Calculated properties

| compound | case | method | remark | result |
|---|---|---|---|---|
| SiMe3(NEt2) adsorbed on hydroxylated monoclinic ZrO2(-111), with 4.5 bridging OH per nm² | molecular adsorption, coverage 0.75 nm⁻² | r2SCAN+rVV10 | - | adsorbate charge state from Bader charge analysis (net charge, electron gain negative) 0.05 e; change in vacuum level on adsorption -0.54 eV |
| SiH3(NMe2) adsorbed on Si(100)-(2×1), with one OH and one H on each dimer, and every OH on the same side of the row | coverage 0.85 per nm², intact | r2SCAN+rVV10 | - | adsorbate charge state from Bader charge analysis (net charge, electron gain negative) 0.07 e; change in vacuum level on adsorption -0.37 eV |
| Mo(CH3)F5 adsorbed on Mo(321) | - | rev-vdW-DF2 | some starts fell apart, so it may be short-lived | sum of net atomic Bader charges over the adsorbate -1.82 e; ΔΦ upon adsorption (1 adsorbate per 1.11 nm²) 0.74 eV; ω_max of the adsorbate (harmonic) 2999 cm⁻¹ |
| SiH2CH3(ads) on NiSi(111) with Ni/Si termination | - | rev-vdW-DF2 | - | sum of net atomic Bader charges over the adsorbate 0.13 e; ΔΦ upon adsorption (1 adsorbate per 1.16 nm²) -0.18 eV; ω_max of the adsorbate (harmonic) 3014 cm⁻¹ |
| TiCl4 adsorbed on TiN(111) with a full monolayer of NH at the next N lattice sites | molecular adsorption, coverage 1.08 nm⁻² | r2SCAN+rVV10 | an idealized termination | adsorbate charge state from Bader charge analysis (net charge, electron gain negative) -0.59 e; ΔΦ 2.41 eV; adsorbate magnetic moment, Hirshfeld spin analysis, magnitude 0.66 μ_B |
| HfF4* on diamond(100)-2×1 with singly H-terminated dimer atoms | molecular adsorption, coverage 0.99 nm⁻² | r2SCAN+rVV10 | - | adsorbate charge state from Bader charge analysis (net charge, electron gain negative) -0.04 e; change in vacuum level on adsorption 0.31 eV |
| MeSH adsorbed on W(110), with half a layer of O in threefold hollows (2×1) | molecular adsorption, coverage 0.88 nm⁻² | r2SCAN+rVV10 | at best metastable, as a reacted form is lower in r2SCAN+rVV10 | adsorbate charge state from Bader charge analysis (net charge, electron gain negative) 0.01 e; ΔΦ -1.03 eV |
| CHNH2 adsorbed on an aluminum-terminated γ-TiAl(110) slab | - | rev-vdW-DF2 | - | sum of net atomic Bader charges over the adsorbate -1.57 e; ΔΦ upon adsorption (1 adsorbate per 1.37 nm²) -0.47 eV; ω_max of the adsorbate (harmonic) 3383 cm⁻¹ |
| AlEt3 adsorbed on bare CoSi2(111), ending in a Si-Co-Si trilayer | molecular adsorption, coverage 0.91 nm⁻² | r2SCAN+rVV10 | at best metastable, as a reacted form is lower in r2SCAN+rVV10 | adsorbate charge state from Bader charge analysis (net charge, electron gain negative) 0.37 e; ΔΦ -0.64 eV |
| Co(CO)3(NO) adsorbed on Ru(0001)-(2×2)-O with 0.25 ML O in hcp hollows | molecular adsorption, coverage 0.99 nm⁻² | r2SCAN+rVV10 | - | adsorbate charge state from Bader charge analysis (net charge, electron gain negative) -1.37 e; ΔΦ 0.08 eV |
| O3/α-MoO3(010) adsorption system, bare surface | molecular adsorption, coverage 0.77 nm⁻² | r2SCAN+rVV10 | - | adsorbate charge state from Bader charge analysis (net charge, electron gain negative) 0.00 e; change in vacuum level on adsorption -0.18 eV |
| Rh(CH3)(PF3)2(ads) on RhAl(110) with Al/Rh termination | - | rev-vdW-DF2 | - | sum of net atomic Bader charges over the adsorbate -0.77 e; ΔΦ upon adsorption (1 adsorbate per 1.77 nm²) 0.19 eV; ω_max of the adsorbate (harmonic) 3057 cm⁻¹ |
| SiClI adsorbed on Si-terminated NiSi2(111) | - | rev-vdW-DF2 | some starts fell apart, so it may be short-lived | sum of net atomic Bader charges over the adsorbate -0.14 e; ΔΦ upon adsorption (1 adsorbate per 1.15 nm²) 0.26 eV; ω_max of the adsorbate (harmonic) 464 cm⁻¹ |
| Ta(CH3CH(CH2)CH3)Br4 on the Al termination of Al3Ta(110) | - | rev-vdW-DF2 | - | sum of net atomic Bader charges over the adsorbate -1.65 e; ΔΦ upon adsorption (1 adsorbate per 1.4 nm²) 0.46 eV; ω_max of the adsorbate (harmonic) 3009 cm⁻¹ |
| HCl/Nb(110), clean surface | molecular adsorption, coverage 0.81 nm⁻² | r2SCAN+rVV10 | at best metastable, as a reacted form is lower in r2SCAN+rVV10 | adsorbate charge state from Bader charge analysis (net charge, electron gain negative) -0.04 e; ΔΦ -0.39 eV |
| ZrCp(NMe2)3 adsorbed on β-Si3N4(0001) with 6.0 OH and 6.0 NH per nm² | molecular adsorption, coverage 0.67 nm⁻² | r2SCAN+rVV10 | the surface is metastable, as it has a lower form; at best metastable, as a reacted form is lower in r2SCAN+rVV10 | adsorbate charge state from Bader charge analysis (net charge, electron gain negative) 0.04 e; change in vacuum level on adsorption -0.54 eV |
| trisilylamine adsorbed on bare anatase TiO2(101) | coverage 0.86 per nm², intact | r2SCAN+rVV10 | at best metastable, as a reacted form is lower in r2SCAN+rVV10 | adsorbate charge state from Bader charge analysis (net charge, electron gain negative) 0.09 e; change in vacuum level on adsorption -0.49 eV |
| EtI adsorbed on bare β-Mo2N(001) | molecular adsorption, coverage 0.69 nm⁻² | r2SCAN+rVV10 | the surface is metastable, as it has a lower form; at best metastable, as a reacted form is lower in r2SCAN+rVV10 | adsorbate charge state from Bader charge analysis (net charge, electron gain negative) -0.21 e; ΔΦ -0.40 eV |
| CH3CHCHC/Ni(111) | - | rev-vdW-DF2 | - | sum of net atomic Bader charges over the adsorbate -0.46 e; ΔΦ upon adsorption (1 adsorbate per 0.85 nm²) -0.66 eV; ω_max of the adsorbate (harmonic) 3011 cm⁻¹ |
| Ta(NH)Br/ε-TaN(10-11) (N-terminated surface) | - | rev-vdW-DF2 | - | sum of net atomic Bader charges over the adsorbate -0.34 e; ΔΦ upon adsorption (1 adsorbate per 1.12 nm²) 0.30 eV; ω_max of the adsorbate (harmonic) 3332 cm⁻¹ |
| clean GaAs(110) with adsorbed PH3 | molecular adsorption, coverage 0.74 nm⁻² | r2SCAN+rVV10 | - | adsorbate charge state from Bader charge analysis (net charge, electron gain negative) 0.14 e; change in vacuum level on adsorption -0.56 eV |
| OH on pristine cubic (bixbyite) Y2O3(111) | molecular adsorption, coverage 0.52 nm⁻² | r2SCAN+rVV10 | - | adsorbate charge state from Bader charge analysis (net charge, electron gain negative) -0.81 e; change in vacuum level on adsorption -0.13 eV; adsorbate magnetic moment, Hirshfeld spin analysis, magnitude 0.00 μ_B |
| SiH3SiH2 adsorbed on Si-terminated C54-TiSi2(111) precovered with 17.6 Ti per nm² | 1.36 nm² cell | rev-vdW-DF2 | an adsorbate has partly split | sum of net atomic Bader charges over the adsorbate -1.78 e; Δφ on adsorption 0.53 eV; ω_max of the adsorbate (harmonic) 2065 cm⁻¹ |
| Ir(PF3)3 adsorbed at the (011) face of IrSi with Si termination (axis convention b < a < c) | - | rev-vdW-DF2 | - | sum of net atomic Bader charges over the adsorbate -0.29 e; ΔΦ upon adsorption (1 adsorbate per 1.57 nm²) 0.01 eV; ω_max of the adsorbate (harmonic) 867 cm⁻¹ |